Calculated properties

Calculations on Y,Ga-codoped polar orthorhombic (Pca2_1) Hf0.5Zr0.5O2 with Y on 6.25% and Ga on 6.25% of the cation sites and compensating vacancies on 3.12% of the O sites (stress-free, one quasi-random Hf14Zr14Y2Ga2O62 cell) with LDA (remark: not checked against measurements) yield a lattice constant a of 5.195 Å, a lattice constant b of 5.002 Å and a lattice constant c of 5.046 Å.